{"formula": "Rb2AuSb (rubidium gold antimonide)", "sg": "Cmcm, no. 63", "xc": "r²SCAN+rVV10", "size of the Au NMR quadrupolar coupling CQ [MHz]": 658, "max. NQR freq. (Au) [MHz]": 329}
{"formula": "BiIrO4 (bismuth iridium oxide)", "sg": "C2/c, no. 15", "xc": "r²SCAN", "size of the Ir NMR quadrupolar coupling CQ [MHz]": 331, "max. NQR freq. (Ir) [MHz]": 174}
{"formula": "intermetallic SrIrPdGa2", "sg": "P4/nmm, no. 129", "xc": "r²SCAN", "size of the Ir NMR quadrupolar coupling CQ [MHz]": 198, "max. NQR freq. (Ir) [MHz]": 99.2}
{"formula": "intermetallic CaAu2ZnGa2", "sg": "P-3m1, no. 164", "xc": "r²SCAN", "size of the Au NMR quadrupolar coupling CQ [MHz]": 181, "max. NQR freq. (Au) [MHz]": 90.6}
{"formula": "intermetallic SrAg3Au", "sg": "I4mm, no. 107", "xc": "r²SCAN", "size of the Au NMR quadrupolar coupling CQ [MHz]": 365, "max. NQR freq. (Au) [MHz]": 183}
{"formula": "intermetallic BaAu6Zn12", "sg": "R-3m, no. 166", "xc": "r²SCAN", "size of the Au NMR quadrupolar coupling CQ [MHz]": 109, "max. NQR freq. (Au) [MHz]": 60.5}
{"formula": "intermetallic SrHgSn", "sg": "P6_3mc, no. 186", "xc": "r²SCAN", "size of the Hg NMR quadrupolar coupling CQ [MHz]": 233, "max. NQR freq. (Hg) [MHz]": 117}
{"formula": "RbOsTeO6", "sg": "P312, no. 149", "xc": "r²SCAN", "size of the Os NMR quadrupolar coupling CQ [MHz]": 181, "max. NQR freq. (Os) [MHz]": 91.0}
{"formula": "intermetallic HfIrZn11", "sg": "C2/m, no. 12", "xc": "r²SCAN", "size of the Ir NMR quadrupolar coupling CQ [MHz]": 83.3, "max. NQR freq. (Ir) [MHz]": 47.9}
{"formula": "intermetallic Ca4RuIr2", "sg": "C2/m, no. 12", "xc": "r²SCAN", "size of the Ir NMR quadrupolar coupling CQ [MHz]": 219, "max. NQR freq. (Ir) [MHz]": 109}
{"formula": "intermetallic Zr3MnIr2", "sg": "P4/mmm, no. 123", "xc": "r²SCAN", "size of the Ir NMR quadrupolar coupling CQ [MHz]": 208, "max. NQR freq. (Ir) [MHz]": 104}
{"formula": "LaIrPtGe2", "sg": "P4/nmm", "xc": "r²SCAN", "size of the Ir NMR quadrupolar coupling CQ [MHz]": 41.9, "max. NQR freq. (Ir) [MHz]": 21.0, "electric field gradient Vzz at Pt [×10²¹ V/m²]": -0.96, "Pt-site field-gradient asymmetry parameter": 0.00}
{"formula": "HgAu2F8", "sg": "P4/mcc", "xc": "r²SCAN", "size of the Au NMR quadrupolar coupling CQ [MHz]": 294, "max. NQR freq. (Au) [MHz]": 147}
{"formula": "intermetallic LaIr2Zn2", "sg": "P4/mmm, no. 123", "xc": "r²SCAN", "size of the Ir NMR quadrupolar coupling CQ [MHz]": 570, "max. NQR freq. (Ir) [MHz]": 285}
{"formula": "intermetallic SrIrAl11", "sg": "C2/m, no. 12", "xc": "r²SCAN", "size of the Ir NMR quadrupolar coupling CQ [MHz]": 49.0, "max. NQR freq. (Ir) [MHz]": 24.5}
{"formula": "GaAlO2", "sg": "R-3m", "xc": "r²SCAN", "size of the Al NMR quadrupolar coupling CQ [MHz]": 3.07, "max. NQR freq. (Al) [MHz]": 0.922}